DFT results

crystal; symmetry; system; theory; remark; result; experiment
HfO2; P42/nmc; -; GW (G0W0@PBE); -; calculated band gap 6.3 eV; HfO2 (phase not stated): band gap 6.0 eV
ScAlO3; No. 155; -; DFT-PBE; doubtful; hole mass (harmonic mean over directions) 1.797 m_e; -
LiCuMnO2; No. 62; -; PBE+U; -; "lattice constant a 5.989 Å; lattice constant b 3.026 Å; lattice constant c 12.43 Å"; -
Ge3SSe2; No. 164; -; MACE-MPA-0 (machine-learned potential); -; formation energy -0.2 eV per atom; -
RbSe4I; No. 216; -; RPBE; -; volume 54 Å³ per atom; -
WO2; No. 225; -; DFT (r2SCAN); doubtful: it includes the strain energy of another functional's geometry; energy relative to the P63/mmc structure 535.3 meV/atom; -
LaAgSTe; P21/c; +1.6% biaxial strain in the (010) plane; DFT-PBE; -; "lattice constant a 6.823 Å; lattice constant b 7.774 Å; lattice constant c 7.916 Å; density 6.455 g/cm³; mean distance to the nearest neighbour 2.707 Å; shortest distance from La to its first shell of neighbours 2.964 Å"; -
TaSiC2; No. 156; -; revPBE; -; density of states within about 0.4 eV of the Fermi level 0.188 states/eV per atom; -
L21 MnNi2Ge; -; -; DFT-PBE; -; net magnetic moment 1.0 μB per atom; -
In4PAs3; No. 42; -; GFN1-xTB (tight binding); -; volume 28 Å³ per atom; -
ZrSnSe4; No. 10; (100) biaxial strain, ε = -3%; DFT (LDA); -; volume 24 Å³ per atom; -
Mg3Zn3Al4N8; No. 5; +3% [010] uniaxial strain, lateral dimensions fixed; HSE06@PBE; -; calculated smallest direct gap 3.149 eV; -
LiScS2; P3m1; on the lattice of LiAlS2; DFT-PBEsol; without LO-TO splitting; highest zone-center phonon frequency 479 cm⁻¹; -
GeSiO4; C2221; +3% biaxial strain in the (001) plane; MACE-MPA-0 (machine-learned potential); -; volume 17 Å³ per atom; -
AgPd2Ge; No. 225; in the LiPd2Ge lattice; DFT (r2SCAN); -; calculated band gap 0.0 eV; -
Ni3Al4; No. 166; strained +6.75% in shear between [0001] and [1-100]; DFT-PBE; -; density of states within about 0.2 eV of the Fermi level 0.564 states/eV per atom; -
rock salt LiBr; No. 225; strained +1.8% in shear between [001] and [110]; DFT-PBEsol; -; calculated smallest direct gap 4.919 eV; unstrained LiBr (rock salt, Fm-3m): band gap 7.6 eV (mostly low-temperature values)
PbSiSb2; R3m; at 1 GPa; DFT (LDA); -; calculated band gap 0.0 eV; -
CuSnO2; No. 99; biaxially strained by -3.6% in the (001) plane, cell otherwise fixed; PBE+D3(BJ); -; "density of states within about 0.2 eV of the Fermi level 0.274 states/eV per atom; energy relative to the unstrained cell 31.99 meV/atom; mean in-plane stress, positive in tension -9.886 GPa"; -
Al5InTe3Se3; -; nanosheet, biaxially strained in plane by +2%; DFT (LDA); -; "hole mass (harmonic mean over directions) 2.060 m_e; energy relative to the unstrained cell 6.813 meV/atom; mean in-plane stress, positive in tension 1.579 N/m"; -
ZnSiN2; R3m; -; HSE06@PBE; -; calculated band gap 2.2 eV; -
In2NSb; No. 115; -; SCAN; doubtful; "density of states within about 0.2 eV of the Fermi level 0.388 states/eV per atom; mean Fermi velocity 5.405 10⁵ m/s"; -
Mn2Sb2Te5; No. 164; strained +3% in shear between [1-100] and [0001]; DFT (LDA); -; "density of states within about 0.2 eV of the Fermi level 0.166 states/eV per atom; spin polarisation near the Fermi level 21.04 %; largest spin moment on one atom 4.620 μB"; -
rock salt MgO; -; (001) biaxial strain, ε = +1%; HSE06@PBE; -; calculated smallest direct gap 6.351 eV; unstrained MgO (Fm-3m): band gap 8.0 eV (probably optical gap)